{"compound": "La2Fe2Si2C", "space_group": "C2/m, monoclinic", "system": "(001) slab, top layer La, then Si", "method": "DFT (r2SCAN)", "WF [eV]": 2.5}
{"compound": "VWMo2", "space_group": "Fm-3m, cubic", "system": "(100) slab, top layer VW, then 2 Mo", "method": "DFT (r2SCAN)", "WF [eV]": 3.9}
{"compound": "NdPt2B", "space_group": "P6_222, hexagonal", "system": "(0001) slab, top layer B, then NdPt2", "method": "DFT (r2SCAN)", "WF [eV]": 4.2}
{"compound": "Zr6ON", "space_group": "R32", "system": "(10-10) surface, ending in Zr6ON over Zr6ON", "method": "DFT (r2SCAN)", "WF [eV]": 3.1}
{"compound": "Sr2ScGeSe5", "space_group": "Cmc21", "system": "(001) surface, ending in Se over Sr, Se and Ge", "method": "r2SCAN+rVV10", "WF [eV]": 4.1}
{"compound": "ErRuSi", "space_group": "Pnma, orthorhombic", "system": "(101) slab, top layer Er, then ErSi", "method": "DFT (r2SCAN)", "WF [eV]": 3.1}
{"compound": "NiRh2S4", "space_group": "Fd-3m, cubic", "system": "(110) slab, top layer NiRhS2, then RhS2", "method": "DFT (r2SCAN)", "WF [eV]": 5.3}
{"compound": "Ga8Ge", "space_group": "Fmmm, orthorhombic", "system": "(010) slab, top layer 3 Ga, then Ga2Ge", "method": "DFT (r2SCAN)", "WF [eV]": 4.0}
{"compound": "Zr5C3N2", "space_group": "R-3m", "system": "(10-11) surface, ending in N over Zr, C, C, Zr and Zr", "method": "DFT (r2SCAN)", "WF [eV]": 4.8}
{"compound": "Cu2MgIn2S5", "space_group": "Cm", "system": "(20-1) surface, ending in half a plane of Cu over S and In", "method": "DFT (r2SCAN)", "WF [eV]": 4.5}
{"compound": "SrLaZn2Si2", "space_group": "P-3m1", "system": "(0001) surface, ending in ZnSi over La", "method": "DFT (r2SCAN)", "WF [eV]": 4.2}
{"compound": "LaNi3Al9", "space_group": "R32, rhombohedral", "system": "(0001) slab, top layer 3 Al, then 3 Ni", "method": "DFT (r2SCAN)", "WF [eV]": 4.4}
{"compound": "Zr5Si2Te", "space_group": "I4/mcm", "system": "(101) surface, ending in Si over Zr", "method": "DFT (r2SCAN)", "WF [eV]": 3.9}
{"compound": "Hf2NiRuSb2", "space_group": "I-42d", "system": "(001) surface, ending in Ni (out of NiRu) over Hf2Sb2", "method": "DFT (r2SCAN)", "WF [eV]": 3.7}
{"compound": "YPt3P", "space_group": "P4mm", "system": "(111) surface, ending in P over YPt2", "method": "DFT (r2SCAN)", "WF [eV]": 4.5}
{"compound": "ternary skutterudite Rh2Ge3Se3", "system": "(11-20) slab, top layer Ge, then Ge2Se2", "method": "DFT (r2SCAN)", "WF [eV]": 4.6}